First-principles data

Q: What does r2SCAN+rVV10 give for a C atom (in C5H7O2; bonded to O and 2 C, and to N of the surface; one of 2 alike) of reacted acetylacetone (enol) (split into C5H7O2 (on N and Si) and H (on N)) on bare β-Si3N4(0001) (coverage 0.67 per nm²) (remark: the surface is metastable, as it has a lower form; other products may be lower)?
A: The C–O bond length is 1.49 Å, the minimum bond distance r$_{min}$(C–C) is 1.52 Å, the largest bond length d(C–C) is 1.57 Å, the bond length between adsorbate C and surface N is 1.49 Å and the z − z(top heavy atom of the adsorbate-free surface) is 1.0 Å.